Cr3Ni2Si in I4_1/a, #88, double counting: fixed, kelvin: 600; PBEsol+DMFT at 600 K with a fixed double counting, paramagnetic; paramagnetic DMFT band gap: 0.0 eV; largest long-lived local moment of the paramagnet along a single axis from dynamical mean-field theory: 3.6 Bohr magnetons; largest equal-time local moment ⟨m_z²⟩^(1/2) from dynamical mean-field theory (DMFT): 3.81 Bohr magnetons